Simulation summary

| compound | symmetry | case | method | remark | result |
|---|---|---|---|---|---|
| bixbyite scandia | - | tantalum-on-scandium substitution (Ta_Sc), at the 24d position, 6 × O at ⟨d⟩ = 2.12 Å, all Δμ = 0 relative to the elements | HSE06 | a hybrid suits this metal reservoir poorly; not checked against measurements | defect formation enthalpy with the Fermi energy at midgap 0.96 eV; favoured charge state with the Fermi energy at the middle of the band gap 2 e; energy of formation for net charge +2 with the electron chemical potential at the VBM -4.75 eV; energy of formation for net charge +1 with the electron chemical potential at the VBM -0.09 eV; energy of formation for net charge 0 with the electron chemical potential at the VBM 4.72 eV; energy of formation for net charge -1 with the electron chemical potential at the VBM 9.83 eV |
| antipolar orthorhombic (Pbca) HfO2 with Al on 6.25% of the cation sites and Nb on 6.25% of the cation sites | - | clamped to the polar phase's (001) plane at 0% biaxial strain, in its own lowest orientation, one quasi-random Hf28Al2Nb2O64 cell | r2SCAN | not checked against measurements | pseudocubic lattice parameter, shortest axis 4.991 Å; intermediate-length cell edge in the pseudocubic setting 5.017 Å; longest pseudocubic lattice parameter 5.257 Å |
| vanadium mononitride | #187 | Ge impurity, chemical-potential range limited by precipitation of the pure elements or by vacancies forming spontaneously, without other compounds as competing phases | RPBE on r²SCAN geometries | not checked against measurements | V-rich equilibrium activation enthalpy of interstitial diffusion, with its most stable site as the zero of energy 7.83 eV; N-rich equilibrium activation enthalpy of interstitial diffusion, with its most stable site as the zero of energy 9.34 eV |
| wurtzite GaN | P63mc | Be on Ga's site next to interstitial Li, charge 0 | r2SCAN | - | Bader charge on a single N atom at 1.6 Å from the defect centre -1.75 e; average net Bader charge of 2 nitrogen atoms at a distance of 1.8 Å from the defect centre -1.75 e; average net Bader charge of 4 gallium atoms at a distance of 2.7 Å from the defect centre 1.57 e; Bader charge on a single N atom at 2.7 Å from the defect centre -1.78 e; average net Bader charge of 2 nitrogen atoms at a distance of 2.9 Å from the defect centre -1.66 e; Bader charge on a single N atom at 3.1 Å from the defect centre -1.62 e |